First-principles data

crystal, space group, case, theory, remark, theoretical VBM–CBM gap [eV], expt.
SrVZnF6, P312, "(11-20) surface, 5.4 Å film", HISS, -, 3.84, -
SrGaAlS4, "P4/nbm, No. 125", -, LAK, -, 3.48, -
NbV5Ni2, P-4m2, -, r²SCAN, -, 0.00, -
Co2CrS4, "P-42m, No. 111", -, r2SCAN+rVV10, doubtful, 0.00, -
Ru2Co3, C2/m, -, PBEsol+DMFT, -, 0.00, -
SrMgLaIn, -, "slab cut parallel to the (110) plane, about 14 Å thick, with mercury in place of the outermost indium", r²SCAN, -, 0.00, -
CaMgAuIn (110), "C2/m, No. 12", 8.2-Å-thick slab, rMS-RPBEl, -, 0.00, -
HfZr2NbN4 (11-20), "R-3m, No. 166", 6.4-Å-thick slab, TM, -, 0.00, -
PdZrMoSe6, "Cm, No. 8", "2D sheet, 2L", HSE06+D3(BJ), -, 0.00, -
IrRh2In4, -, "(10-11) film, about 8 Å thick (on the ordered crystal's own axes)", PBEsol, -, 0.00, -
CdMgZnS3, "Pm, No. 6", -, B3PW91, -, 3.33, -
K3RbCu2Au2Cl4Br8, "P-4m2, No. 115", -, HSE06, doubtful: two programs disagree under PBEsol, 1.14, -
tellurium dioxide, "Ima2, No. 46", -, HISS, -, 4.60, "TeO2 (α, P41212): optical gap 3.75 eV"
Pb4SnSTe4, Cm, "(010) surface, 6.9 Å film", HSE06, -, 0.59, -
La3Pd2Si2N3, I4/mmm, -, HSE06, -, 0.00, -
Y3Sc2InN6 (100), "C2/m, No. 12", 15.0-Å-thick slab, HSE12, -, 1.54, -